PET-OMat-S (machine-learned potential) gives InN6Sc4Y (Cm) a lowest ω_opt(Γ) (< 0 if imaginary) of 116.1 cm⁻¹.